Computed values

At the DFT (PBEsol) level, brannerite-type CuV2O6 (space group C2/m) (remark: doubtful: the cells may differ in a second way, such as a distortion that only some of them made, so their differences needn't come from the stated change) shows a volume of 10.8 Å³/atom.
According to rVV10, Bi₂OS₂ (space group P4/nmm, #129) ((110) plane strained biaxially by +1.5%) has a volume of 23.3 Å³/atom.
At the r²SCAN+D4 level, CsK₃Cl₄ (space group Cmmm, #65) ((010) plane strained biaxially by +1.5%) shows an energy relative to the unstrained cell of 2.110 meV/atom and a mean in-plane stress, positive in tension of 0.636 GPa.
At the DFT (PBEsol) level, Al₅P₃Bi₂ (space group R3m, #160) (constrained to the Al₅P₃Sb₂ lattice) shows a density of states within about 0.2 eV of the Fermi level of 0.108 states/eV per atom.
According to MACE-MPA-0 (machine-learned potential), Ti₂Rh₂CoNi₃ (space group Fmmm, #69) has a transverse speed of sound in a polycrystal of 3.532 km/s and an elastic Debye temperature of 500.5 K.
According to DFT (PBEsol), MgCdGe₂P₃As (space group P1, #1) has a bulk modulus of 68 GPa.
According to r2SCAN meta-GGA, LaRhNiGa₂ (space group I4̄m2, #119) has a density of 8.019 g/cm³, a mean distance to the nearest neighbour of 2.593 Å, a lattice constant a of 4.162 Å, a lattice constant c of 10.52 Å and a mean distance from the La site to its 16 nearest neighbours of 3.301 Å.
At the MS1 level, GeSi₂ (space group P3m1, #156) shows a volume of 20.9 Å³/atom.
According to DD-RSH-CAM, Ag₂Na₃H₅ (space group C2/m, #12) has a computed smallest direct gap of 3.763 eV.
At the vdW-DF2 level, HfPdGe (space group F4̄3m, #216) (constrained to the TiPdGe lattice) (remark: without LO-TO splitting) shows a top optical phonon of 207 cm-1.
According to DFT (PBEsol), Ga₈P₅Sb₃ (space group Pm, #6) has a lowest optical phonon at the zone centre (negative if imaginary) of 32.54 cm⁻¹.
According to HSE06+D3(BJ), TiV₂S₃Se₃ (space group P3m1, #156) has a net moment of 0.23 μB/atom.
At the HSE06 hybrid DFT level, Ca₂NH (space group R3m, #160) shows a computed smallest direct gap of 3.031 eV.
At the AM05 level, La₂O₂BrI (space group P4mm, #99) (remark: doubtful: it relaxed to a cell whose proportions differ from the given one's by over 8%) shows a volume of 28.9 Å³/atom.
According to HSE06 hybrid DFT, Pb₃SnSTe₃ (space group R3m, #160) (-1% axial strain in the [0001] direction) has a lattice constant a of 4.490 Å, a lattice constant c of 43.61 Å, a density of 7.556 g/cm³, a mean distance to the nearest neighbour of 3.126 Å, a shortest distance from Te to its first shell of neighbours of 3.153 Å and a longest distance from Te to its first shell of neighbours of 3.261 Å.
At the MACE-MPA-0 (machine-learned potential) level, PtNi₂Si₂ (space group P4/mbm, #127) shows a volume of 12.3 Å³/atom.
At the HSE06 hybrid DFT level, bcc V (R3̄m symmetry prior to optimization) shows a density of states within about 0.2 eV of the Fermi level of 1.172 states/eV per atom, a mean Fermi velocity of 6.303 10⁵ m/s and an energy relative to the bcc structure of 0.00 meV/atom.
At the HISS level, Ti₄C₂SbP (space group P6̄m2, #187) shows a computed band gap of 0.00 eV.
At the DFT (PBEsol) level, CsMgZnBO₃Br₂ (space group R3, #146) (remark: without LO-TO splitting) shows a top optical phonon of 1244 cm-1.
At the GLLB-SC level, MgZn₃STe₃ (space group Pmm2, #25) shows a mean electron mass of 0.16 m_e.
At the WC level, La₂Co₄Sb₃As (space group Amm2, #38) (remark: doubtful: it includes the strain energy of another functional's geometry) shows an energy of mixing from LaCo2As2 and LaCo2Sb2 in the I4/mmm structure of 0.919 meV/atom.
According to HSE06 hybrid DFT, HfZrCo₂Zn (space group Imm2, #44) has a density of states within about 0.2 eV of the Fermi level of 0.530 states/eV per atom, a shear modulus (Hill average) of 40.42 GPa, a Young's modulus (Hill average) of 111.7 GPa, a Poisson's ratio (Hill average) of 0.381, a longitudinal speed of sound in a polycrystal of 4.643 km/s and a transverse speed of sound in a polycrystal of 2.033 km/s.
At the revTPSS level, BaIrF₆ (space group R3̄m, #166) shows a density of states within about 0.2 eV of the Fermi level of 0.856 states/eV per atom, a spin polarisation near the Fermi level of -98.78 % and a largest spin moment on one atom of 0.702 μB.
According to rVV10, In₂CdF₄ (space group I4/mmm, #139) has a density of 5.710 g/cm³, a mean distance to the nearest neighbour of 2.397 Å, a lattice constant a of 3.925 Å, a lattice constant c of 15.78 Å and a mean distance from the Cd site to its 8 nearest neighbours of 2.385 Å.
According to DFT-LDA, Mg₂SnGeP₄ (space group I4̄, #82) (remark: doubtful: it includes the strain energy of another functional's geometry) has an energy of formation of -0.30 eV/atom.
According to DD-RSH-CAM, SnH₄ (space group C2/c, #15) has a computed band gap of 8.36 eV.
At the r²SCAN+D3(BJ)-ATM level, CsIrS₂ (space group P3̄m1, #164) (remark: without LO-TO splitting) shows a top optical phonon of 346 cm-1.
According to r²SCAN+SOC, In₂Ga₃AsBi₄ (space group R3m, #160) has an energy of formation of -0.04 eV/atom.
At the DFT (PBEsol) level, BiGaO₃ (space group Cm, #8) ((001) plane strained biaxially by +2%) shows a computed band gap of 2.09 eV.
According to DFT-LDA, Cu₄AlGaS₆ (space group Cm, #8) ((001) plane strained biaxially by +1.2%) has a density of states within about 0.4 eV of the Fermi level of 0.518 states/eV per atom.
According to HSE06 hybrid DFT, NaCuS (space group P63/mmc) (remark: without LO-TO splitting) has a top optical phonon of 263 cm-1.
At the PET-MAD-S 1.6 (machine-learned potential) level, ScAgPb (space group F-43m) shows a shear modulus (Hill average) of 27.96 GPa, a Young's modulus (Hill average) of 73.88 GPa, an elastic constant C11 of 90.45 GPa, an elastic constant C12 of 58.08 GPa, an elastic constant C44 of 40.32 GPa and a Poisson's ratio (Hill average) of 0.321.